[r²SCAN] La3Tm2Ru2 (space group C2/c), (11-1) surface: work function = 2.60 eV
[PBEsol] Rh2TiSn (space group I4/mmm): shear modulus = 78 GPa, Young's modulus = 209 GPa